Simulation summary

crystal  symmetry  case  method  net magnetization [μ_B/atom]
CoPt2RuSi4  Pm  at 1.5 GPa  DFT (r2SCAN)  0.03
Mn2IrCoGe2  P-6m2, hexagonal  -  DFT (PBEsol)  0.98
FeCoB2  Pmc21, orthorhombic  (001) biaxial strain, ε = -3.6%  vdW-DF-C09  0.29
ilmenite cobalt metastannate  R-3, rhombohedral  cell parameters taken from MnSnO3  TASK  0.00
Li3CoAs2O8  P21/c, monoclinic  -  DFT (r2SCAN)  0.14
cubic perovskite potassium manganese fluoride  -  (001) biaxial strain, ε = +1%  BLYP  0.00
CrNbCSi  R3m, rhombohedral  -2.4% (0001) biaxial strain, out-of-plane dimension fixed  DFT (r2SCAN)  0.50
Mg2CoV2O8  Cmce, orthorhombic  -  DFT (r2SCAN)  0.23